orthorhombic LiAlAs2 (Pca2_1) / r2SCANh / calculated least direct gap: 2.32 eV / density: 3.74 g/cm³